Calculated properties

formula	system	method	remark	largest outward offset of the film's O from its terminal cation layer [Å]
MFM capacitor at V = 0 (film: Pca21 Hf<sub>0.5</sub>Zr<sub>0.5</sub>O<sub>2</sub> (001), both electrodes: TiN (111) with Ti termination)	8 cation planes thick, ordered alloy, rock-salt TiN strained to fit the film, abrupt single-domain model, polarization counted from cubic fluorite, with 1/2 O removed and 1/2 F added for each outermost cation at its top interface, polarized away from the top interface, at the interface that the polarization points away from	r²SCAN+rVV10	not checked against measurements; the film became distorted at an interface	1.66